Calculated properties

When Ba<sub>4</sub>TeO<sub>3</sub> in Pm-3m is calculated with r²SCAN, the density is 5.227 g/cm³, the mean distance to the nearest neighbour is 3.065 Å, the lattice constant a is 6.130 Å, the mean distance from O to its 6 nearest neighbours is 3.065 Å and the mean distance from Te to its 6 nearest neighbours is 3.065 Å.
When Ti<sub>4</sub>ZnC<sub>2</sub>Sb in P-6m2 is calculated with GGA-PBEsol, the volume is 14.0 Å³ per atom.
We ran HSE06+D3(BJ) on InSbS<sub>3</sub> in Cmc2<sub>1</sub> (under uniaxial strain of +1.2% in the [010] direction) (remark: without LO-TO splitting) and found that its top optical phonon is 335 cm⁻¹.
We ran r2SCAN+rVV10 on NbSn<sub>2</sub>S<sub>2</sub>Se<sub>4</sub> in P3m1 and found that its density of states within about 0.2 eV of the Fermi level is 0.266 states/eV per atom.
We ran OFR2 on Ta<sub>2</sub>AlCo<sub>5</sub> in C222 (under uniaxial strain of +2.4% in the [100] direction) and found that its density of states within about 0.2 eV of the Fermi level is 0.809 states/eV per atom, its spin polarisation near the Fermi level is -35.66 % and its largest spin moment on one atom is 1.258 μB.
We ran r2SCANh on NaCuC<sub>2</sub> in P4/mmm and found that its theoretical band gap is 1.76 eV.
We ran LDA on Mg2Ge2P3Sb in C2 and found that its hole mass (harmonic mean over directions) is 0.203 m_e.
When CaRuGa2 in P4/mmm is calculated with r²SCAN, the resistivity times mean free path, ρλ (in the basal plane) is 18.93 10⁻¹⁶ Ω m² and the resistivity times mean free path, ρλ (along c) is 17.60 10⁻¹⁶ Ω m².
When AlBN<sub>2</sub> in P-4m2 (+1% equibiaxial strain in (001)) is calculated with r²SCAN, the volume is 8.1 Å³ per atom.
We ran r2SCAN+rVV10 on BiFeB<sub>2</sub>O<sub>6</sub> in R-3 (remark: not the ground state) and found that its energy of formation is -2.09 eV per atom.
When Mg<sub>3</sub>Y<sub>3</sub>ZnSi<sub>2</sub> in P-62m is calculated with r²SCAN, the density is 3.948 g/cm³, the mean distance to the nearest neighbour is 2.852 Å, the lattice constant a is 7.171 Å, the lattice constant c is 4.355 Å and the mean distance from the Zn site to its 9 nearest neighbours is 2.867 Å.
We ran r²SCAN on Al<sub>4</sub>PAs<sub>3</sub> in P-4m2 and found that its mean electron mass is 0.31 electron masses.
We ran WC on Al<sub>3</sub>As<sub>2</sub>Sb in P3m1 and found that its theoretical smallest direct gap is 0.663 eV.
When SnGeSi in C2/m is calculated with r2SCAN+rVV10, the energy of formation is 0.07 eV per atom.
We ran r²SCAN on ZrReSi in P-62m and found that its density of states within about 0.2 eV of the Fermi level is 0.266 states/eV per atom.
We ran DD-r2SCANH on Ga<sub>3</sub>AlP<sub>4</sub> in P-4m2 and found that its theoretical band gap is 2.32 eV.